{"formula": "wurtzite gallium nitride", "case": "Fe-on-Ga substitution paired with a Ga vacancy, charge -2, spin 3, about C1 symmetry, nucleus: Ga with 4 N at 1.92 to 1.96 Å, 5.54 Å from the atom with the most spin", "xc": "HSE06", "remark": "the isotropic part lacks core polarization", "isotropic ⁶⁹Ga hyperfine coupling a [MHz]": -17.3, "axial ⁶⁹Ga hyperfine coupling b (A∥ = a + 2b) [MHz]": -0.13}